Simulation summary

At the LAK on r²SCAN geometries level, As-doped ZnTe (F-43m, 2.8×10²⁰ cm⁻³, 1.56% of Te sites substituted) (periodic dopant array, charge state q = 0, cell fixed to the undoped r2SCAN+rVV10 lattice, no SOC) (remark: not checked against measurements) shows a calculated undoped host band gap of 2.135 eV.
According to TASK on r²SCAN geometries, cerium-doped TiO₂ in the anatase (I41/amd) structure (Ce on 6.25% of Ti sites, 1.8×10²¹ Ce atoms per cm³) (periodic dopants in the neutral charge state, lattice vectors of the r2SCAN-relaxed undoped host, spin-orbit effects omitted) (remark: not checked against measurements) has a calculated undoped host band gap of 2.994 eV.
According to LAK on r²SCAN geometries, C-doped AlAs (F-43m, 3.4×10²⁰ cm⁻³, 1.56% of As sites substituted) (periodic dopants in the neutral charge state, lattice vectors of the r2SCAN-relaxed undoped host, spin-orbit effects omitted) (remark: not checked against measurements) has a calculated undoped host band gap of 2.168 eV.
At the LAK on r²SCAN geometries level, BAs (F-43m) with O on 3.12% of the As sites (1.1×10²¹ cm⁻³) (periodic array of neutral dopants, at the undoped r2SCAN lattice, site symmetry mm2, no spin-orbit coupling) (remark: not checked against measurements) shows a calculated undoped host band gap of 1.719 eV.
At the HSE06 on r²SCAN geometries level, cubic BN (F-43m) with a 1.56% Mg fraction on the B sublattice (1.3×10²¹ cm⁻³) (periodic dopants in the neutral charge state, lattice vectors of the r2SCAN-relaxed undoped host, spin-orbit effects omitted) (remark: not checked against measurements) shows a calculated undoped host band gap of 5.786 eV.
According to DFT (r2SCAN), heavily magnesium-doped GaAlAs₂ (P-4m2) with 12.5% gallium-site substitution (1.4×10²¹ cm⁻³) (chemically ordered alloy, periodic neutral impurities, r2SCAN lattice of the undoped host, spin-orbit coupling neglected) (remark: not checked against measurements) has a calculated undoped host band gap of 1.448 eV.
At the HSE06 on r²SCAN geometries level, substitutionally H-doped MgZnO₂ (Pmc21, 3.12% of O sites, 1.3×10²¹ cm⁻³) (ordered alloy, periodic array of neutral dopants, site beside 2 Mg and 2 Zn, at the undoped r2SCAN lattice, site symmetry m, no spin-orbit coupling) (remark: not checked against measurements) shows a calculated undoped host band gap of 3.844 eV.
According to TASK on r²SCAN geometries, Zn-doped InSb (F-43m, 4.5×10²⁰ cm⁻³, 3.12% of In sites substituted) (periodic dopant array, charge state q = 0, cell fixed to the undoped r2SCAN+rVV10 lattice, no SOC) (remark: not checked against measurements) has a calculated undoped host band gap of 0.421 eV.
At the DFT (r2SCAN) level, GaSb (F-43m) with C on 3.12% of the Ga sites (5.5×10²⁰ cm⁻³) (periodic array of neutral dopants, at the undoped r2SCAN+rVV10 lattice, no spin-orbit coupling) (remark: not checked against measurements) shows a calculated undoped host band gap of 0.506 eV.
At the LAK on r²SCAN geometries level, Si₃Ge (P-4m2) doped with sulfur to 7.5×10²⁰ cm⁻³ (6.25% of the germanium sites) (chemically ordered alloy, periodic neutral impurities, r2SCAN lattice of the undoped host, spin-orbit coupling neglected) (remark: not checked against measurements) shows a calculated undoped host band gap of 0.929 eV.
At the DFT (r2SCAN) level, Si₃Ge (P-4m2) doped with magnesium to 7.5×10²⁰ cm⁻³ (2.08% of the silicon sites) (ordered alloy, neutral dopant supercell, mm2 site bonded to 2 Si and 2 Ge, cell not relaxed after doping (undoped r2SCAN lattice), no spin-orbit) (remark: not checked against measurements) shows a calculated undoped host band gap of 0.553 eV.
According to DFT (r2SCAN), GaN (P63mc) with Hg on 2.78% of the Ga sites (1.2×10²¹ cm⁻³) (periodic array of neutral dopants, at the undoped r2SCAN lattice, no spin-orbit coupling) (remark: not checked against measurements) has a calculated undoped host band gap of 2.327 eV.
At the DFT (r2SCAN) level, P6_3mc GaN with a substitutional Cl_N concentration of 6.1×10²⁰ cm⁻³ (1.39% of N sites) (periodic dopants in the neutral charge state, lattice vectors of the r2SCAN-relaxed undoped host, spin-orbit effects omitted) (remark: not checked against measurements) shows a calculated undoped host band gap of 2.326 eV.
According to LAK on r²SCAN+rVV10 geometries, HfS₂ (P-3m1) with 1.04% N substitution for S (3.1×10²⁰ cm⁻³) (layered bulk, neutral dopants in a periodic supercell, undoped r2SCAN+rVV10 lattice parameters, without SOC) (remark: not checked against measurements) has a calculated undoped host band gap of 1.619 eV.